Relaxed structures from a DFT study of interstitial H near the interface of HfO2 on Ga-terminated GaAs(001)

They can include metastable forms and reference structures, such as a clean host or a free molecule. Learned potentials proposed many of the starting structures, and made any amorphous part.

A periodic cell (As40Ga48H3Hf38O87, net moment 1 μB), relaxed in r2SCAN:
216
Lattice="11.3358 0 0 0 11.3358 0 0.2078 -0.655 27.7449" pbc="T T T"
Ga 8.326 0.376 0.231
Ga 5.53 8.316 0.235
Ga 3.372 10.859 0.196
Ga 5.921 2.689 0.416
Ga 11.074 3.056 0.371
Ga 2.518 5.537 0.445
Ga 0.387 8.156 0.556
Ga 8.69 5.581 0.766
As 7.237 9.768 1.518
As 4.367 1.294 1.634
As 4.228 6.861 1.734
As 1.653 9.812 1.73
As 9.953 1.38 1.754
As 1.36 4.061 1.899
As 7.164 4.147 1.93
As 10.133 7.029 2.008
Ga 5.886 11.215 3.024
Ga 0.14 11.244 3.091
Ga 2.937 2.648 3.16
Ga 5.71 5.589 3.225
Ga 2.877 8.29 3.196
Ga 8.608 8.518 3.176
Ga 8.604 2.731 3.288
Ga 0.109 5.543 3.394
H 3.281 10.954 3.533
As 4.22 9.969 4.419
As 1.494 1.294 4.606
As 7.18 1.272 4.612
As 4.315 4.126 4.603
As 7.161 7.045 4.573
As 10.052 9.882 4.593
As 9.973 4.145 4.723
As 1.542 6.965 4.735
Ga 8.619 -0.088 6.047
Ga 0.091 2.71 6.048
Ga 5.76 2.719 6.008
Ga 8.533 5.603 6.049
Ga 0.081 8.427 6.046
Ga 5.741 8.421 6.019
Ga 2.884 -0.096 6.101
Ga 2.956 5.534 6.099
As 4.358 1.319 7.444
As 9.982 7.005 7.438
As 7.171 9.83 7.429
As 10.02 1.316 7.491
As 1.51 4.116 7.456
As 7.151 4.149 7.476
As 4.362 6.988 7.484
As 1.488 9.803 7.518
Ga 0.071 5.551 8.816
Ga 0.07 -0.103 8.938
Ga 5.77 -0.095 8.861
Ga 2.962 2.737 8.858
Ga 8.598 2.733 8.902
Ga 5.756 5.576 8.924
Ga 2.926 8.378 8.922
Ga 8.56 8.41 8.85
As 1.572 1.332 10.27
As 7.171 1.298 10.308
As 4.332 4.142 10.319
As 10.021 4.183 10.297
As 1.486 6.898 10.265
As 7.174 7.027 10.316
As 4.371 9.835 10.295
As 9.922 9.812 10.299
Ga 0.202 2.792 11.645
Ga 11.341 8.31 11.587
Ga 2.973 -0.068 11.713
Ga 5.768 2.728 11.712
Ga 8.602 5.617 11.71
Ga 8.479 -0.171 11.8
Ga 2.887 5.514 11.76
Ga 5.769 8.453 11.762
As 10.094 1.342 12.909
As 1.502 9.697 12.86
As 7.171 4.222 13.121
As 4.329 6.999 13.071
As 4.383 1.362 13.192
As 9.955 7.01 13.178
As 1.514 4.101 13.269
As 7.055 9.793 13.366
Ga 11.176 10.88 14.075
Ga 8.598 2.636 14.245
Ga 2.769 8.298 14.401
Ga 5.573 5.486 14.492
Ga 0.264 5.823 14.497
Ga 5.999 0.309 14.721
Ga 3.261 2.976 14.658
Ga 8.698 8.495 14.714
O 7.573 1.279 14.911
O 9.824 9.947 14.954
O 1.624 6.978 15.07
O 4.288 4.383 15.32
H 3.315 9.276 15.473
O 0.599 -0.157 15.738
O 9.054 2.971 16.036
O 3.135 1.994 16.172
O 5.936 6.083 16.204
O 11.117 5.417 16.264
O 8.207 7.801 16.39
O 5.848 0.788 16.53
O 10.87 8.085 16.501
O 5.463 9.093 16.828
Hf 1.69 0.887 17.041
Hf 7.852 1.452 17.013
Hf 10.498 10.165 16.957
O 0.775 2.734 17.144
Hf 1.371 6.972 17.134
O 8.781 -0.204 17.202
O 3.44 7.238 17.155
O 3.366 -0.242 17.276
Hf 10.417 3.803 17.284
Hf 4.227 5.24 17.272
Hf 6.4 7.576 17.506
O 2.196 5.114 17.623
O 1.642 8.966 17.758
Hf 9.704 7.326 17.922
Hf 3.736 9.231 17.861
Hf 4.585 1.403 18.005
O 11.393 0.259 18.192
O 4.081 3.471 18.284
O 9.251 5.301 18.298
O 6.594 2.04 18.605
O 9.206 2.313 18.55
O 5.329 6.083 18.724
O 10.295 9.15 18.757
Hf 1.977 3.536 18.862
O 0.19 6.913 18.877
O 7.897 7.822 18.929
O 2.481 1.524 18.977
O 11.27 3.865 19.192
O 4.955 0.074 19.417
O 5.015 8.492 19.352
Hf 0.878 8.96 19.666
Hf 10.594 1.12 19.843
O 2.541 7.329 20.041
O 2.734 10.06 20.006
Hf 9.627 4.706 20.187
Hf 7.662 2.12 20.304
O 8.826 0.443 20.425
O 2.286 4.59 20.571
Hf 4.515 6.76 20.554
O 0.224 10.731 20.659
O 7.719 4.118 20.836
Hf 4.883 10.003 20.815
Hf 7.928 8.054 20.875
O 0.807 1.871 21.041
Hf 2.328 0.434 21.109
O 9.731 2.742 21.073
O 9.273 6.541 21.091
O 5.04 4.758 21.297
O 6.773 9.691 21.339
O 6.442 6.81 21.355
O 11.157 5.082 21.537
Hf 1.451 6.385 21.483
O 0.457 8.173 21.517
O 9.258 9.402 21.635
O 3.511 2.173 21.694
O 6.753 1.172 21.829
O 4.376 8.345 21.97
O 4.131 -0.1 22.194
Hf 3.405 4.058 22.222
Hf 8.087 -0.37 22.29
Hf 11.267 3.117 22.443
Hf 6.685 4.959 22.428
O 3.23 6.213 22.424
Hf 11.084 9.863 22.624
O 1.623 10.763 22.737
O 9.921 0.203 23.147
Hf 10.045 6.311 23.083
O 1.643 3.886 23.211
O 7.985 6.27 23.327
Hf 4.722 1.46 23.383
O 9.913 4.24 23.538
O 0.694 6.422 23.518
O 6.373 3.072 23.565
O 10.12 8.319 23.727
Hf 4.168 7.642 23.857
O 0.354 1.973 24.02
O 5.57 5.652 24.046
O 7.706 10.277 24.117
O 3.919 3.418 24.186
O 4.367 9.766 24.449
O 2.999 1.117 24.506
O 2.302 8.302 24.523
O 6.063 8.011 24.553
Hf 2.433 10.391 24.681
O 5.914 0.714 24.828
O 11.512 10.23 24.768
Hf 10.571 0.714 25.142
Hf 1.933 2.923 25.073
O 3.35 6.133 25.235
O 9.151 2.162 25.298
Hf 7.142 2.363 25.315
O 9.631 6.284 25.281
Hf 7.407 6.536 25.284
Hf 6.188 9.862 25.302
Hf 1.402 6.576 25.407
O 7.769 4.402 25.51
Hf 9.866 4.253 25.565
O 0.62 4.573 25.571
Hf 9.899 8.803 25.621
Hf 4.758 4.703 25.682
O 7.995 8.351 26.132
O 0.525 1.799 26.455
O 11.422 7.914 26.534
O 9.597 10.682 26.474
O 5.743 3.073 26.63
O 3.102 3.872 26.648
O 2.485 10.623 26.603
O 5.864 6.242 26.689
O 7.321 0.926 27.199
O 5.1 9.263 27.173
H 8.24 5.914 27.489
O 1.764 6.294 27.513
O 10.04 3.732 27.574

A periodic cell (As40Ga48H3Hf38O87, net moment 1 μB), relaxed in r2SCAN:
216
Lattice="11.3358 0 0 0 11.3358 0 0.2078 -0.655 27.7449" pbc="T T T"
Ga 3.298 10.832 0.127
Ga 8.296 0.379 0.24
Ga 5.519 8.326 0.247
Ga 5.889 2.737 0.383
Ga 11.058 3.068 0.37
Ga 2.511 5.563 0.448
Ga 0.411 8.18 0.568
Ga 8.676 5.576 0.773
As 3.894 1.663 1.182
As 7.239 9.74 1.534
As 9.951 1.373 1.744
As 4.224 6.871 1.749
As 1.694 9.824 1.778
As 1.294 4.137 1.9
As 7.156 4.124 1.943
As 10.127 7.046 1.997
H 4.991 0.705 2.286
Ga 2.854 2.734 3.138
Ga 0.134 11.247 3.091
Ga 5.71 5.586 3.229
Ga 8.61 8.507 3.181
Ga 5.936 11.016 3.207
Ga 8.601 2.699 3.297
Ga 2.932 8.323 3.253
Ga 0.075 5.585 3.408
As 1.521 1.278 4.581
As 4.324 4.105 4.595
As 7.182 7.016 4.585
As 4.38 9.744 4.626
As 10.063 9.869 4.596
As 7.209 1.234 4.651
As 9.983 4.12 4.723
As 1.551 6.968 4.737
Ga 5.77 2.69 6.012
Ga 2.945 11.188 6.013
Ga 8.656 -0.102 6.076
Ga 0.117 2.687 6.05
Ga 2.966 5.521 6.089
Ga 8.549 5.572 6.058
Ga 0.097 8.418 6.056
Ga 5.774 8.364 6.064
As 4.355 1.285 7.421
As 9.995 6.988 7.439
As 7.195 9.805 7.439
As 10.053 1.302 7.508
As 1.526 4.103 7.453
As 7.158 4.127 7.479
As 4.373 6.95 7.501
As 1.52 9.81 7.489
Ga 5.776 -0.113 8.849
Ga 2.974 2.711 8.846
Ga 0.084 5.537 8.814
Ga 0.106 -0.12 8.937
Ga 8.612 2.716 8.903
Ga 5.768 5.548 8.934
Ga 2.937 8.373 8.907
Ga 8.576 8.389 8.858
As 1.589 1.319 10.275
As 7.178 1.28 10.301
As 4.34 4.116 10.318
As 10.03 4.171 10.296
As 1.499 6.889 10.256
As 7.183 7.01 10.319
As 4.382 9.821 10.292
As 9.942 9.797 10.292
Ga 0.21 2.779 11.642
Ga 11.353 8.296 11.584
Ga 2.988 -0.081 11.713
Ga 5.777 2.707 11.712
Ga 8.609 5.603 11.709
Ga 8.489 -0.188 11.79
Ga 2.897 5.502 11.751
Ga 5.779 8.44 11.761
As 10.099 1.33 12.903
As 1.511 9.687 12.857
As 7.175 4.209 13.116
As 4.335 6.989 13.07
As 4.391 1.347 13.197
As 9.963 6.998 13.173
As 1.522 4.091 13.263
As 7.064 9.784 13.362
Ga 11.187 10.873 14.072
Ga 8.601 2.623 14.237
Ga 2.771 8.287 14.398
Ga 5.576 5.471 14.488
Ga 0.269 5.809 14.487
Ga 6.001 0.293 14.731
Ga 3.264 2.966 14.654
Ga 8.709 8.488 14.706
O 7.569 1.275 14.911
O 9.831 9.944 14.949
O 1.617 6.975 15.063
O 4.287 4.375 15.319
H 3.305 9.271 15.475
O 0.606 -0.16 15.737
O 9.056 2.966 16.025
O 3.135 1.99 16.173
O 5.935 6.072 16.199
O 11.119 5.411 16.256
O 8.204 7.795 16.379
O 5.85 0.774 16.541
O 10.86 8.08 16.498
O 5.456 9.083 16.803
Hf 1.688 0.889 17.045
Hf 7.852 1.453 17.009
Hf 10.498 10.166 16.953
O 0.771 2.735 17.143
Hf 1.354 6.967 17.127
O 3.425 7.231 17.134
O 8.781 -0.206 17.197
O 3.37 -0.239 17.299
Hf 10.412 3.804 17.278
Hf 4.219 5.24 17.267
Hf 6.402 7.573 17.487
O 2.188 5.115 17.621
O 1.628 8.965 17.75
Hf 3.723 9.214 17.827
Hf 9.695 7.332 17.924
Hf 4.583 1.418 18.01
O 11.386 0.264 18.187
O 4.074 3.477 18.286
O 9.241 5.306 18.287
O 9.204 2.319 18.54
O 6.593 2.061 18.59
O 5.314 6.104 18.715
O 10.289 9.154 18.753
Hf 1.962 3.543 18.865
O 0.179 6.913 18.873
O 7.883 7.834 18.919
O 2.466 1.534 18.98
O 11.26 3.876 19.186
O 4.989 8.523 19.339
O 4.931 0.157 19.482
Hf 0.872 8.971 19.663
Hf 10.581 1.129 19.836
O 2.527 7.343 20.036
O 2.718 10.074 20.009
Hf 9.617 4.72 20.179
Hf 7.648 2.137 20.298
O 8.808 0.458 20.413
Hf 4.5 6.778 20.546
O 2.273 4.6 20.572
O 0.204 10.742 20.647
O 7.707 4.137 20.827
Hf 4.859 10.024 20.81
Hf 7.913 8.072 20.865
O 0.792 1.887 21.035
Hf 2.319 0.457 21.096
O 9.716 2.756 21.067
O 9.259 6.557 21.079
O 5.025 4.776 21.286
O 6.427 6.83 21.344
O 6.755 9.711 21.318
O 11.143 5.094 21.53
Hf 1.436 6.397 21.481
O 0.44 8.185 21.512
O 9.238 9.419 21.626
O 3.501 2.185 21.7
O 6.743 1.194 21.826
O 4.365 8.36 21.965
O 4.102 -0.1 22.219
Hf 3.395 4.074 22.222
Hf 8.067 -0.35 22.278
Hf 11.252 3.129 22.441
Hf 6.673 4.981 22.416
O 3.218 6.227 22.417
Hf 11.056 9.88 22.613
O 1.585 -0.538 22.725
O 9.898 0.229 23.136
Hf 10.031 6.331 23.073
O 1.63 3.898 23.209
O 7.974 6.29 23.319
Hf 4.696 1.47 23.39
O 6.362 3.101 23.544
O 9.907 4.261 23.538
O 0.677 6.429 23.514
O 10.098 8.332 23.721
Hf 4.163 7.656 23.849
O 0.342 1.989 24.022
O 5.55 5.679 24.031
O 7.683 10.298 24.102
O 3.904 3.432 24.187
O 2.989 1.126 24.532
O 6.06 8.033 24.544
O 2.28 8.312 24.462
O 4.36 9.776 24.474
Hf 2.421 10.393 24.636
O 11.471 10.239 24.748
O 5.909 0.742 24.824
Hf 10.555 0.727 25.139
Hf 1.917 2.943 25.079
O 3.336 6.167 25.228
O 9.139 2.18 25.298
Hf 7.135 2.396 25.282
O 9.624 6.316 25.285
Hf 7.399 6.564 25.277
Hf 6.192 9.876 25.308
Hf 1.39 6.606 25.399
O 7.772 4.435 25.483
Hf 9.857 4.28 25.564
O 0.615 4.6 25.575
Hf 9.898 8.82 25.62
Hf 4.743 4.734 25.672
O 7.98 8.385 26.128
O 0.514 1.816 26.455
O 11.422 7.943 26.549
O 9.57 10.7 26.472
O 5.764 3.129 26.593
O 3.097 3.903 26.648
O 2.346 10.504 26.563
O 5.853 6.268 26.68
O 7.274 0.918 27.221
O 5.074 9.279 27.192
H 8.208 5.902 27.502
O 1.781 6.332 27.504
O 10.019 3.737 27.567

A periodic cell (As40Ga48H3Hf38O87, charge +1), relaxed in r2SCAN:
216
Lattice="11.3358 0 0 0 11.3358 0 0.2078 -0.655 27.7449" pbc="T T T"
Ga 8.35 0.404 0.203
Ga 5.501 8.313 0.211
Ga 3.362 10.85 0.16
Ga 11.073 3.072 0.349
Ga 5.931 2.729 0.395
Ga 2.513 5.543 0.429
Ga 0.396 8.168 0.557
Ga 8.687 5.6 0.75
As 7.259 9.76 1.479
As 4.323 1.333 1.588
As 9.959 1.395 1.745
As 4.217 6.873 1.736
As 1.67 9.839 1.743
As 1.354 4.069 1.89
As 7.162 4.17 1.928
As 10.128 7.043 2.006
Ga 6.078 0.118 2.783
Ga 0.125 11.253 3.085
Ga 2.923 2.677 3.172
Ga 5.699 5.602 3.225
Ga 2.823 8.265 3.186
Ga 8.606 8.524 3.188
Ga 8.609 2.75 3.273
Ga 0.085 5.534 3.384
H 4.98 10.498 3.945
As 1.492 1.288 4.59
As 7.181 1.295 4.62
As 4.306 4.138 4.602
As 7.163 7.035 4.578
As 10.054 9.881 4.591
As 9.972 4.134 4.728
As 1.502 6.948 4.742
As 4.108 9.569 4.824
Ga 8.616 -0.109 6.042
Ga 5.726 2.727 6.017
Ga 2.813 -0.106 6.119
Ga 0.087 2.693 6.062
Ga 2.934 5.526 6.102
Ga 8.524 5.584 6.06
Ga 5.787 8.327 6.121
Ga 0.054 8.415 6.063
As 4.333 1.294 7.426
As 9.964 6.989 7.448
As 7.169 9.827 7.443
As 10 1.303 7.49
As 1.498 4.105 7.461
As 7.135 4.133 7.481
As 4.338 6.944 7.524
As 1.443 9.792 7.542
Ga 11.392 5.538 8.826
Ga 5.745 -0.103 8.868
Ga 2.947 2.718 8.859
Ga 8.583 2.721 8.91
Ga 2.906 8.374 8.94
Ga 8.549 8.395 8.867
Ga 11.37 -0.113 8.963
Ga 5.744 5.543 8.955
As 1.554 1.32 10.271
As 7.152 1.286 10.307
As 4.313 4.115 10.328
As 10.005 4.171 10.298
As 1.47 6.886 10.269
As 7.158 7.014 10.322
As 4.356 9.827 10.301
As 9.896 9.798 10.314
Ga 0.188 2.783 11.65
Ga 11.326 8.299 11.595
Ga 2.956 -0.074 11.72
Ga 5.753 2.71 11.724
Ga 8.588 5.606 11.715
Ga 8.454 -0.182 11.812
Ga 2.872 5.501 11.765
Ga 5.756 8.443 11.771
As 10.076 1.332 12.905
As 1.488 9.688 12.858
As 7.157 4.211 13.118
As 4.314 6.989 13.068
As 4.367 1.349 13.2
As 9.941 7 13.177
As 1.498 4.092 13.271
As 7.037 9.785 13.373
Ga 11.166 10.877 14.075
Ga 8.584 2.627 14.243
Ga 2.758 8.292 14.4
Ga 5.562 5.478 14.489
Ga 0.251 5.817 14.496
Ga 5.982 0.298 14.735
Ga 3.248 2.972 14.661
Ga 8.691 8.492 14.71
O 7.554 1.274 14.909
O 9.812 9.947 14.949
O 1.61 6.974 15.062
O 4.275 4.381 15.316
H 3.305 9.281 15.461
O 0.591 -0.157 15.734
O 9.045 2.966 16.028
O 3.127 1.992 16.174
O 5.926 6.08 16.195
O 11.104 5.417 16.262
O 8.198 7.795 16.379
O 5.839 0.78 16.541
O 10.859 8.085 16.494
O 5.45 9.091 16.813
Hf 1.682 0.884 17.041
Hf 7.842 1.451 17.011
Hf 10.487 10.166 16.954
O 0.765 2.732 17.141
Hf 1.357 6.971 17.128
O 3.426 7.237 17.139
O 8.77 -0.206 17.2
O 3.363 -0.241 17.289
Hf 10.406 3.799 17.279
Hf 4.216 5.244 17.267
Hf 6.394 7.578 17.491
O 2.185 5.115 17.614
O 1.629 8.967 17.749
Hf 3.722 9.222 17.846
Hf 9.695 7.325 17.914
Hf 4.575 1.415 18.011
O 11.383 0.258 18.189
O 4.071 3.478 18.284
O 9.241 5.302 18.29
O 9.199 2.316 18.545
O 6.588 2.052 18.598
O 5.317 6.098 18.715
O 10.285 9.15 18.752
Hf 1.964 3.54 18.854
O 0.181 6.915 18.873
O 7.888 7.827 18.915
O 2.467 1.529 18.977
O 11.26 3.868 19.187
O 5.007 8.512 19.343
O 4.932 0.131 19.462
Hf 0.868 8.967 19.657
Hf 10.588 1.129 19.837
O 2.539 7.335 20.03
O 2.726 10.064 20.001
Hf 9.621 4.717 20.179
Hf 7.652 2.132 20.297
O 8.817 0.455 20.421
Hf 4.512 6.775 20.544
O 2.276 4.594 20.566
O 0.216 10.738 20.652
O 7.712 4.13 20.826
Hf 4.875 10.016 20.809
Hf 7.926 8.071 20.858
O 0.802 1.878 21.038
Hf 2.331 0.446 21.093
O 9.725 2.754 21.07
O 9.264 6.552 21.084
O 5.035 4.774 21.285
O 6.44 6.828 21.348
O 6.768 9.706 21.326
O 11.152 5.096 21.53
Hf 1.45 6.394 21.473
O 0.451 8.18 21.512
O 9.254 9.414 21.626
O 3.516 2.179 21.689
O 6.747 1.187 21.832
O 4.373 8.356 21.968
O 4.121 -0.1 22.206
Hf 3.402 4.067 22.206
Hf 8.082 -0.358 22.276
Hf 11.267 3.132 22.427
Hf 6.683 4.982 22.409
O 3.227 6.223 22.418
Hf 11.081 9.873 22.61
O 1.616 10.779 22.73
O 9.918 0.216 23.138
Hf 10.044 6.326 23.068
O 1.644 3.899 23.206
O 7.987 6.279 23.326
Hf 4.722 1.466 23.37
O 9.915 4.256 23.533
O 0.691 6.432 23.516
O 6.377 3.098 23.556
O 10.116 8.328 23.719
Hf 4.169 7.652 23.849
O 0.353 1.989 24.01
O 5.567 5.672 24.036
O 7.708 10.284 24.106
O 3.919 3.428 24.177
O 3 1.128 24.506
O 2.302 8.312 24.514
O 4.368 9.776 24.455
O 6.065 8.022 24.551
Hf 2.434 10.403 24.659
O 5.923 0.732 24.82
O 11.507 10.237 24.759
Hf 10.57 0.724 25.114
Hf 1.934 2.932 25.06
O 3.346 6.142 25.233
O 9.151 2.174 25.294
Hf 7.147 2.386 25.289
O 9.634 6.304 25.285
Hf 7.409 6.55 25.276
Hf 6.198 9.874 25.287
Hf 1.4 6.591 25.396
O 7.774 4.421 25.515
Hf 9.872 4.269 25.552
O 0.624 4.588 25.574
Hf 9.903 8.807 25.611
Hf 4.754 4.712 25.658
O 7.994 8.368 26.132
O 0.524 1.81 26.445
O 11.429 7.934 26.545
O 9.6 10.693 26.458
O 5.745 3.087 26.615
O 3.106 3.877 26.647
O 2.458 10.625 26.595
O 5.859 6.251 26.685
O 7.318 0.937 27.209
O 5.093 9.271 27.175
H 8.22 5.944 27.501
O 1.772 6.312 27.517
O 10.035 3.748 27.572

A periodic cell (As40Ga48H3Hf38O87, charge +1), relaxed in r2SCAN:
216
Lattice="11.3358 0 0 0 11.3358 0 0.2078 -0.655 27.7449" pbc="T T T"
Ga 3.305 10.776 0.141
Ga 8.319 0.393 0.235
Ga 5.497 8.292 0.233
Ga 5.935 2.754 0.381
Ga 11.054 3.069 0.355
Ga 2.513 5.553 0.433
Ga 0.403 8.168 0.563
Ga 8.674 5.581 0.764
As 4.087 1.509 1.385
As 7.24 9.73 1.514
As 9.963 1.372 1.744
As 4.222 6.853 1.75
As 1.681 9.811 1.777
As 1.305 4.118 1.889
As 7.166 4.137 1.953
As 10.131 7.033 1.997
H 5.085 0.838 2.343
Ga 0.134 11.246 3.097
Ga 2.844 2.748 3.18
Ga 5.71 5.588 3.238
Ga 2.917 8.297 3.234
Ga 8.625 8.485 3.199
Ga 8.619 2.704 3.281
Ga 0.084 5.567 3.411
Ga 6.098 10.83 3.366
As 1.507 1.279 4.594
As 7.202 1.259 4.648
As 4.321 4.118 4.609
As 7.179 7.013 4.595
As 4.338 9.738 4.63
As 10.066 9.868 4.6
As 9.981 4.118 4.727
As 1.546 6.964 4.741
Ga 2.926 -0.126 6.042
Ga 5.744 2.701 6.038
Ga 8.654 -0.114 6.087
Ga 0.109 2.691 6.066
Ga 2.956 5.526 6.105
Ga 8.549 5.571 6.069
Ga 0.093 8.415 6.066
Ga 5.776 8.36 6.08
As 4.35 1.286 7.439
As 9.992 6.987 7.445
As 7.188 9.807 7.447
As 10.039 1.306 7.51
As 1.52 4.105 7.463
As 7.155 4.127 7.484
As 4.364 6.958 7.506
As 1.513 9.808 7.495
Ga 0.078 5.538 8.828
Ga 0.094 -0.12 8.944
Ga 5.773 -0.113 8.869
Ga 2.965 2.717 8.862
Ga 8.603 2.718 8.918
Ga 5.765 5.553 8.942
Ga 2.93 8.378 8.924
Ga 8.574 8.387 8.868
As 1.579 1.32 10.278
As 7.172 1.282 10.311
As 4.335 4.121 10.321
As 10.025 4.172 10.301
As 1.495 6.891 10.263
As 7.179 7.012 10.323
As 4.375 9.823 10.301
As 9.935 9.799 10.297
Ga 11.348 8.299 11.591
Ga 2.979 -0.078 11.723
Ga 5.771 2.711 11.721
Ga 0.204 2.78 11.651
Ga 8.604 5.604 11.717
Ga 8.485 -0.186 11.803
Ga 2.892 5.505 11.761
Ga 5.774 8.441 11.771
As 10.095 1.33 12.909
As 1.505 9.688 12.861
As 7.172 4.209 13.12
As 4.331 6.99 13.074
As 4.384 1.35 13.201
As 9.959 7.001 13.174
As 1.516 4.093 13.267
As 7.059 9.786 13.367
Ga 11.183 10.874 14.078
Ga 8.597 2.623 14.244
Ga 2.769 8.289 14.403
Ga 5.573 5.471 14.491
Ga 0.264 5.814 14.492
Ga 5.995 0.296 14.737
Ga 3.258 2.968 14.661
Ga 8.706 8.491 14.707
O 7.564 1.274 14.913
O 9.825 9.947 14.951
O 1.615 6.976 15.064
O 4.283 4.377 15.32
H 3.306 9.279 15.472
O 0.602 -0.158 15.741
O 9.053 2.964 16.03
O 3.132 1.991 16.178
O 5.934 6.072 16.199
O 11.114 5.415 16.26
O 8.204 7.793 16.376
O 5.846 0.777 16.546
O 10.861 8.085 16.498
O 5.455 9.085 16.804
Hf 1.687 0.887 17.049
Hf 7.848 1.452 17.013
Hf 10.493 10.168 16.957
O 0.769 2.735 17.146
Hf 1.355 6.97 17.128
O 3.424 7.234 17.133
O 8.776 -0.205 17.203
O 3.369 -0.238 17.304
Hf 10.41 3.804 17.28
Hf 4.218 5.243 17.269
Hf 6.403 7.575 17.483
O 2.187 5.117 17.62
O 1.629 8.967 17.753
Hf 3.724 9.215 17.829
Hf 9.697 7.33 17.919
Hf 4.58 1.421 18.015
O 11.385 0.262 18.194
O 4.072 3.48 18.289
O 9.241 5.305 18.289
O 9.2 2.319 18.549
O 6.591 2.06 18.596
O 5.314 6.109 18.716
O 10.286 9.153 18.756
Hf 1.962 3.544 18.86
O 0.18 6.915 18.877
O 7.886 7.834 18.913
O 2.464 1.535 18.985
O 11.258 3.872 19.191
O 4.992 8.527 19.343
O 4.927 0.164 19.491
Hf 0.869 8.973 19.663
Hf 10.582 1.133 19.839
O 2.532 7.344 20.036
O 2.719 10.074 20.013
Hf 9.617 4.721 20.179
Hf 7.646 2.138 20.301
O 8.809 0.461 20.424
Hf 4.503 6.785 20.544
O 2.269 4.6 20.572
O 0.208 10.743 20.656
O 7.706 4.138 20.825
Hf 4.862 10.026 20.81
Hf 7.919 8.081 20.856
O 0.793 1.885 21.043
Hf 2.322 0.455 21.096
O 9.717 2.76 21.074
O 9.256 6.558 21.084
O 5.026 4.785 21.284
O 6.434 6.838 21.344
O 6.759 9.714 21.32
O 11.144 5.1 21.533
Hf 1.441 6.4 21.477
O 0.442 8.185 21.516
O 9.244 9.42 21.629
O 3.509 2.186 21.696
O 6.74 1.194 21.837
O 4.37 8.363 21.974
O 4.104 -0.101 22.222
Hf 3.396 4.076 22.212
Hf 8.07 -0.352 22.278
Hf 11.257 3.136 22.435
Hf 6.677 4.997 22.403
O 3.217 6.23 22.422
Hf 11.066 9.879 22.615
O 1.596 10.793 22.736
O 9.901 0.222 23.147
Hf 10.034 6.337 23.068
O 1.636 3.901 23.21
O 7.979 6.293 23.328
Hf 4.707 1.469 23.374
O 6.369 3.114 23.546
O 9.907 4.267 23.539
O 0.68 6.435 23.518
O 10.102 8.335 23.727
Hf 4.167 7.657 23.852
O 0.337 1.997 24.022
O 5.555 5.685 24.031
O 7.691 10.285 24.107
O 3.911 3.432 24.18
O 2.992 1.132 24.52
O 2.294 8.317 24.502
O 4.364 9.783 24.479
O 6.061 8.033 24.559
Hf 2.427 10.406 24.649
O 5.92 0.746 24.819
O 11.487 10.24 24.764
Hf 10.556 0.725 25.128
Hf 1.922 2.939 25.066
O 3.337 6.148 25.233
O 9.14 2.18 25.302
Hf 7.139 2.402 25.267
O 9.624 6.319 25.296
Hf 7.402 6.562 25.278
Hf 6.198 9.882 25.304
Hf 1.393 6.602 25.396
O 7.77 4.436 25.501
Hf 9.863 4.282 25.557
O 0.617 4.597 25.582
Hf 9.897 8.813 25.623
Hf 4.746 4.722 25.655
O 7.981 8.381 26.152
O 0.519 1.812 26.454
O 9.576 10.696 26.476
O 5.757 3.107 26.601
O 11.425 7.941 26.554
O 2.407 10.597 26.587
O 3.106 3.877 26.655
O 5.852 6.251 26.682
O 7.278 0.904 27.229
O 5.073 9.253 27.202
H 8.193 5.921 27.523
O 1.785 6.327 27.512
O 10.017 3.74 27.57
